Computed values

Formula; System; Functional; Remark; Result
amorphous Ga-Zn-O with Ga:Zn = 1:2; "O atom (bonded to 1 Ga and 2 Zn; 2.67 Å from the defect) at interstitial H (charge -1; as H on metal; nearest metals Zn at 1.6 Å, Zn at 1.7 Å, Ga at 2.5 Å, Zn at 2.9 Å and Zn at 2.9 Å)"; r2SCAN meta-GGA; "not checked against measurements; a learned potential made the glass; usually not the lowest form at this charge; includes a lasting rearrangement of the glass; without the cell's charged background, about 0.2 eV higher per unit of positive charge; with the core hole its sign may differ"; "initial-state O 1s core-level binding energy shift relative to the O average in the defect-free film -0.24 eV; initial-state O 1s core-level binding energy shift relative to the same atom in the defect-free structure -0.07 eV"
amorphous In-Ga-Zn oxide (In:Ga:Zn = 1:4:1); O atom (neighbours Ga at 1.86 Å (which has 4 O), Ga at 1.91 Å (5 O), In at 2.17 Å (5 O)), defect-free, quenched sample 3; r2SCAN meta-GGA; "not checked against measurements; a learned potential made the glass"; initial-state O 1s core-level binding energy shift relative to the O average in the defect-free film -0.28 eV
amorphous In-Ga oxide (In:Ga = 1:5); "O atom (bonded to 1 In and 2 Ga; 2.76 Å from the defect) at an O vacancy (charge +2; the missing O was bonded to 1 In and 2 Ga; nearest metals Ga at 2.1 Å, Ga at 2.4 Å, In at 2.5 Å, Ga at 3.6 Å and Ga at 3.6 Å)"; r2SCAN meta-GGA; "not checked against measurements; a learned potential made the glass; includes a lasting rearrangement of the glass; without the cell's charged background, about 0.2 eV higher per unit of positive charge; with the core hole its sign may differ"; "initial-state O 1s core-level binding energy shift relative to the O average in the defect-free film 0.24 eV; initial-state O 1s core-level binding energy shift relative to the same atom in the defect-free structure 0.01 eV"
amorphous In-Zn-O with In:Zn = 1:3; "O atom (neighbours In at 2.16 Å (which has 5 O), In at 2.21 Å (5 O), In at 2.32 Å (5 O), Zn at 2.48 Å (5 O); 1.65 Å from the defect) at an O vacancy (charge +2; the missing O was bonded to 3 In and 1 Zn; nearest metals In at 2.0 Å, Zn at 2.3 Å, In at 2.4 Å, In at 2.7 Å and In at 3.5 Å)"; r2SCAN meta-GGA; "not checked against measurements; a learned potential made the glass; includes a lasting rearrangement of the glass; without the cell's charged background, about 0.2 eV higher per unit of positive charge; with the core hole its sign may differ"; "initial-state O 1s core-level binding energy shift relative to the O average in the defect-free film 0.18 eV; initial-state O 1s core-level binding energy shift relative to the same atom in the defect-free structure 0.64 eV"
amorphous indium gallium zinc oxide with an atomic ratio of In:Ga:Zn = 3:2:1; "O atom (bonded to 2 In, 1 Ga and 1 Zn; 3.19 Å from the defect) at an O vacancy (charge 0; the missing O was bonded to 1 In, 2 Ga and 1 Zn; nearest metals Ga at 1.8 Å, In at 1.8 Å, Zn at 2.5 Å, Ga at 2.5 Å and Ga at 3.5 Å)"; r2SCAN meta-GGA; "not checked against measurements; a learned potential made the glass; with the core hole its sign may differ"; "initial-state O 1s core-level binding energy shift relative to the O average in the defect-free film -0.02 eV; initial-state O 1s core-level binding energy shift relative to the same atom in the defect-free structure 0.06 eV"
amorphous In-Zn oxide (In:Zn = 5:1); "O atom (bonded to 3 In and 1 Zn; 2.91 Å from the defect) at an O vacancy holding one H (charge +1; as H on metal; the missing O was bonded to 3 In; nearest metals In at 1.9 Å, In at 2.0 Å, In at 2.1 Å, Zn at 3.5 Å and In at 3.5 Å)"; r2SCAN meta-GGA; "not checked against measurements; a learned potential made the glass; without the cell's charged background, about 0.2 eV higher per unit of positive charge; with the core hole its sign may differ"; "initial-state O 1s core-level binding energy shift relative to the O average in the defect-free film 0.08 eV; initial-state O 1s core-level binding energy shift relative to the same atom in the defect-free structure -0.17 eV"
amorphous In-Ga-O with In:Ga = 1:2; O atom (neighbours Ga at 1.89 Å (which has 6 O), In at 2.06 Å (5 O), In at 2.11 Å (5 O)), defect-free, melt-quenched sample 3; r2SCAN meta-GGA; "not checked against measurements; a learned potential made the glass"; initial-state O 1s core-level binding energy shift relative to the O average in the defect-free film -0.40 eV
amorphous indium gallium zinc oxide with an atomic ratio of In:Ga:Zn = 4:1:1; "O atom (bonded to 4 In; 2.71 Å from the defect) at an O vacancy holding one H (charge -1; as H on metal; the missing O was bonded to 4 In; nearest metals In at 1.8 Å, In at 2.1 Å, In at 2.5 Å, In at 2.5 Å and Ga at 3.4 Å)"; r2SCAN meta-GGA; "not checked against measurements; a learned potential made the glass; it may ionize in a larger cell; metals trap two of the electrons, and in HSE06 such forms are almost never as stable as charge +1; without the cell's charged background, about 0.2 eV higher per unit of positive charge; with the core hole its sign may differ"; "initial-state O 1s core-level binding energy shift relative to the O average in the defect-free film 0.54 eV; initial-state O 1s core-level binding energy shift relative to the same atom in the defect-free structure 0.36 eV"